Calculations on the gas-phase dissociative electron attachment e⁻ + SiF2(NHMe) → SiF2⁻ + NHMe with r²SCAN-D4//ωB97X-D3(BJ) (remark: not checked against measurements) yield a thermochemical threshold energy at 0 K of 1.92 eV.
With ωB97M-V//ωB97X-D3(BJ), we obtain for the gas-phase dissociative electron attachment e⁻ + OSiMe3 → SiMe3⁻ + O (parent molecule: trimethylsiloxyl radical) (remark: not checked against measurements) a thermochemical threshold energy at 0 K of 4.14 eV.
Calculations on gas-phase Rh(C2H4)⁺ production via e⁻ + Rh(C2H4)(CO) → Rh(C2H4)⁺ + CO + 2e⁻ with ωB97M-V//ωB97X-D3(BJ) (remark: not checked against measurements) yield a thermochemical threshold energy at 0 K of 8.56 eV.
With B2GP-PLYP-D3(BJ)//ωB97X-D3(BJ), we obtain for gas-phase dissociative attachment (e + Co(CO)2(NO)(NH3) → NH3 + Co(CO)2(NO)⁻) (remark: not checked against measurements) a thermochemical threshold energy at 0 K of -0.63 eV.
Calculations on the gas-phase ion-pair formation e⁻ + B(SiH3)2 → B(SiH3)⁺ + SiH3⁻ + e⁻ with PBE0-D3(BJ)//ωB97X-D3(BJ) (remark: not checked against measurements) yield a thermochemical threshold energy at 0 K of 10.30 eV.
Calculations on the gas-phase dissociative ionization e⁻ + GeF4(PMe3) → GeF3(PMe3) + F⁺ + 2 e⁻ with PBE0-D3(BJ)//ωB97X-D3(BJ) (remark: not checked against measurements) yield a thermochemical threshold energy at 0 K of 22.46 eV.
With ωB97M-V//ωB97X-D3(BJ), we obtain for the gas-phase ion-pair formation e⁻ + GaH3(OMe2) → GaH3⁻ + Me2O⁺ + e⁻ (remark: not checked against measurements) a thermochemical threshold energy at 0 K of 10.12 eV.
Calculations on the gas-phase dissociative ionization e⁻ + InMe(OH)2 → In(OH)2⁺ + CH3 + 2 e⁻ with ωB97M-V//ωB97X-D3(BJ) (remark: not checked against measurements) yield a thermochemical threshold energy at 0 K of 10.38 eV.
With B2GP-PLYP-D3(BJ)//ωB97X-D3(BJ), we obtain for the gas-phase dissociative electron attachment e⁻ + B(NH3) → B⁻ + NH3 (remark: not checked against measurements; the neutral has a lower form) a thermochemical threshold energy at 0 K of 0.29 eV.
Calculations on gas-phase dissociative attachment (e + TaF5(AsH3) → AsH3 + TaF5⁻) with PBE0-D3(BJ)//ωB97X-D3(BJ) (remark: not checked against measurements) yield a thermochemical threshold energy at 0 K of -0.66 eV.
Calculations on the gas-phase dissociative electron attachment e⁻ + BCl(OEt) → BCl + OEt⁻ with B2GP-PLYP-D3(BJ)//ωB97X-D3(BJ) (remark: not checked against measurements) yield a thermochemical threshold energy at 0 K of 2.65 eV.
With PBE0-D3(BJ)//ωB97X-D3(BJ), we obtain for cleavage of the GeH–vinyl bond upon electron attachment to the isolated molecule to give GeH and the C2H3⁻ anion (remark: not checked against measurements) a thermochemical threshold energy at 0 K of 2.58 eV.
Calculations on the gas-phase ion-pair formation e⁻ + GeCpMe3 → GeMe3⁺ + Cp⁻ + e⁻ with B2GP-PLYP-D3(BJ)//ωB97X-D3(BJ) (remark: not checked against measurements) yield a thermochemical threshold energy at 0 K of 7.29 eV.
With ωB97M-V//ωB97X-D3(BJ), we obtain for gas-phase dissociative attachment (e + AlCl(NH2) → NH2 + AlCl⁻) (remark: not checked against measurements) a thermochemical threshold energy at 0 K of 2.29 eV.
With PBE0-D3(BJ)//ωB97X-D3(BJ), we obtain for the gas-phase dissociative ionization e⁻ + GaMeF → GaMe⁺ + F + 2 e⁻ (remark: not checked against measurements) a thermochemical threshold energy at 0 K of 11.73 eV.
Calculations on ion-pair production in the gas phase (e + PH2(NCO) → PH2⁺ + NCO⁻ + e) with r²SCAN-D4//ωB97X-D3(BJ) (remark: not checked against measurements) yield a thermochemical threshold energy at 0 K of 10.20 eV.
With PBE0-D3(BJ)//ωB97X-D3(BJ), we obtain for the gas-phase dissociative electron attachment e⁻ + Te(NH2)(NEtMe) → Te(NH2) + NEtMe⁻ (remark: not checked against measurements) a thermochemical threshold energy at 0 K of 1.25 eV.
Calculations on dissociative electron capture by gaseous P(O)H to give PO⁻ and atomic hydrogen with r²SCAN-D4//ωB97X-D3(BJ) (remark: not checked against measurements) yield a thermochemical threshold energy at 0 K of 1.38 eV.
With ωB97M-V//ωB97X-D3(BJ), we obtain for the SiFCl + Cl⁺ + 2e⁻ channel in the electron ionization of gas-phase SiFCl2 (remark: not checked against measurements) a thermochemical threshold energy at 0 K of 15.59 eV.
Calculations on the gas-phase dissociative ionization e⁻ + PH2(NHMe) → PH(NHMe) + H⁺ + 2 e⁻ with r²SCAN-D4//ωB97X-D3(BJ) (remark: not checked against measurements) yield a thermochemical threshold energy at 0 K of 16.65 eV.
With CCSD(T)//ωB97X-D3(BJ), we obtain for the gas-phase ion-pair formation e⁻ + SiMe3(NC4H8) → SiMe3⁻ + NC4H8⁺ (rearranged) + e⁻ (ligand: pyrrolidino) (remark: not checked against measurements) a thermochemical threshold energy at 0 K of 8.42 eV.
With CCSD(T)//ωB97X-D3(BJ), we obtain for gas-phase dissociative attachment (e + GaH(NH2)2 → NH2 + GaH(NH2)⁻) (remark: not checked against measurements) a thermochemical threshold energy at 0 K of 2.72 eV.
Calculations on the gas-phase dissociative ionization e⁻ + BCl2(dmae) → BCl(dmae)⁺ + Cl + 2 e⁻ (dmae: 2-dimethylaminoethoxo) with PBE0-D3(BJ)//ωB97X-D3(BJ) (remark: not checked against measurements) yield a thermochemical threshold energy at 0 K of 9.40 eV.
Calculations on the gas-phase dissociative electron attachment e⁻ + ZnCl2(PMe3) → ZnCl(PMe3) + Cl⁻ with PBE0-D3(BJ)//ωB97X-D3(BJ) (remark: not checked against measurements) yield a thermochemical threshold energy at 0 K of 1.11 eV.